- surface reaction CH<sub>2</sub>CCH(ads) + O(ads) → CHCCH(ads) + OH(ads) on Mo(321): RPBE//rev-vdW-DF2 (remark: not checked against measurements) reaction energy with each species adsorbed separately 0.25 eV
- bare Ru(0001) surface, reaction [C2H3O2]* + HfCl4 → Cl* + [C2H3O2]HfCl3* at a full inhibitor layer of acetic acid (bound by AcOH → C2H3O2* + ½ H2; 7.6 per nm²), less one molecule per cell,, 1.57 nm² cell: rev-vdW-DF2//r²SCAN+rVV10 (remark: not checked against measurements) reaction energy from the separated reactants to the adsorbed products -1.45 eV
- amorphous SiO<sub>2</sub> surface bearing 4.1 OH groups per nm², reaction O-H* + HfCl4 → O-HfCl3* + HCl, 1.45 nm² cell: HSE06-D3(BJ)//r²SCAN+rVV10 (remark: not checked against measurements; one patch of a glass that a learned potential made; the slab has a lower form) reaction energy from the separated reactants to the adsorbed products -1.09 eV, ΔE<sub>rxn</sub> (separated reactants → separated products) -0.66 eV, reaction energy for desorption of the gaseous product 0.43 eV
- F-covered monoclinic HfO<sub>2</sub>(-111), 18.3 F atoms/nm², etch step *HfF5 + *O + HF(g) + H2O(g) → *HfF5-F + *O-H + H2O(g) (HF splitting its H-F bond over HfF5 and O, with H2O as the proton's relay), 1.31 nm² cell: ωB97M-V//r²SCAN+rVV10 (remark: not checked against measurements; other bonds change too; the product isn't quite the equation's; the surface is metastable, as it has a lower form) ΔE<sub>rxn</sub> (separated reactants → separated products) 0.13 eV, reaction energy from the separated reactants to the adsorbed products, before desorption -0.77 eV, desorption energy of the gaseous reaction product 0.90 eV
- decomposition of adsorbed CCCO to adsorbed C2 and adsorbed CO on the Rh(211) surface: r²SCAN+rVV10//rev-vdW-DF2 (remark: not checked against measurements; the slab's lower magnetic state isn't used) reaction energy with each species adsorbed separately -0.89 eV
- Si(100)-(2×1):Cl with one Cl per dimer atom, reaction Cl* + Ge2H6 → H* + GeH2(GeH3)Cl, 1.18 nm² cell: rev-vdW-DF2//r²SCAN+rVV10 (remark: not checked against measurements) reaction energy from the separated reactants to the adsorbed products 0.14 eV, ΔE<sub>rxn</sub> (separated reactants → separated products) 0.21 eV, reaction energy for desorption of the gaseous product 0.07 eV
- MoCl<sub>2</sub>* → MoCl* + Cl* on the Mo/Si-terminated (110) surface of tetragonal MoSi<sub>2</sub>: r²SCAN+rVV10//rev-vdW-DF2 (remark: this method puts whole depositions too far uphill) reaction energy with each species adsorbed separately 0.88 eV
- bare Cu(111) surface, reaction Ru(EtCp)2 → C14H17Ru* + H* (by C-H scission; Ru(EtCp)2 = bis(ethylcyclopentadienyl)ruthenium) at a full inhibitor layer of trichloro(propyl)silane (bound by Si(nPr)Cl3 → SiC3H7Cl2* + Cl*; 2.0 per nm²), less one molecule per cell,, 1.48 nm² cell: rev-vdW-DF2//r²SCAN+rVV10 (remark: not checked against measurements; the inhibitors move aside, over an unknown barrier) reaction energy from the separated reactants to the adsorbed products -0.59 eV